Computed values

* PdAu3Ag5Sn3 (P3m1), In substituting for Pd, 1 in 4: r²SCAN+SOC density of states N(E) averaged over approximately EF ± 0.4 eV 0.329 states/eV per atom
* Nb4Mo3Rh (Pmmm), point defect Sc_Nb (next to 4 Mo and 4 Rh), 1 in 16: HSE06 density of states N(E) averaged over approximately EF ± 0.4 eV 0.499 states/eV per atom
* Sr2IrZn (R3m): r²SCAN+SOC density of states N(E) averaged over approximately EF ± 0.4 eV 0.577 states/eV per atom
* TaMo3S7Se (P3m1), Cl substituting for Se, 1 in 4: rVV10 density of states N(E) averaged over approximately EF ± 0.4 eV 0.319 states/eV per atom